Simulation summary

Task: estimate the PBE0 result for CaF4Rb2 (space group I4/mmm, #139).
Answer: cell volume per atom 20.0 Å^3/atom